Calculated properties

Compound  Space group  Theory  Remark  Result
TiWMn2  Fm-3m  r2SCAN  metallic, and in good metals electrons carry most of the heat  bulk-to-shear modulus ratio 1.93; P-wave velocity VP 6.34 km/s; transverse sound velocity 3.51 km/s; Debye-averaged speed of sound 3.91 km/s; T_Debye 495 K; minimal lattice thermal conductivity (k_min) 1.3 W m-1 K-1
F12Na6Pt  No. 2  r2SCAN  -  hole mass mh at 5 degrees from [110] 14 m₀
Br7CsPb3  No. 12  r2SCAN+rVV10 shifted to the HSE06 gap  -  refractive index extrapolated to infinite wavelength 2.20; high-frequency relative permittivity 4.86; refractive index at 589 nm 2.33; birefringence Δn at long wavelengths 0.113; optical birefringence at 589 nm 0.159; Abbe's number 13
Ir3NiSb4Sr2  No. 115  r2SCAN  -  average Bader charge of Sr 1.42 e; average Bader charge of Ni -0.16 e; average Bader charge of Ir -1.19 e; average Bader charge of Sb 0.22 e
Bi2CuPaS6  No. 146  r2SCAN+rVV10 shifted to the HSE06 gap  -  calculated optical absorption onset relative to Eg 0.04 eV; absorption threshold for vertical transitions at α = 10 μm⁻¹ 2.50 eV; direct optical absorption coefficient α at λ = 589 nm 0.00 per μm; ideal solar cell efficiency for a 0.5 μm thick absorber with direct absorption only 15.0 %
NiO8P2Sr2  No. 14  r2SCAN+U  -  electron effective mass mn* (density of states) 15 m₀; conduction-band effective DOS at 300 K 1.4e+21 cm^-3; splitting between the lowest CB and the next like-spin CB 0.00 eV; exchange splitting between the conduction band minima of the two spin channels 0.24 eV; hole mass 8.6 m₀; DOS effective mass m*_DOS (holes) 5.5 m₀
CoGaHfNi  No. 216  r2SCAN  -  site-resolved magnetic moment (Hf) -0.03 Bohr magnetons; site-resolved magnetic moment (Co) 1.47 Bohr magnetons; site-resolved magnetic moment (Ni) 0.60 Bohr magnetons; site-resolved magnetic moment (Ga) 0.03 Bohr magnetons
Hf3CuZn2  P4/mmm  r2SCAN  -  formation energy -0.17 eV/atom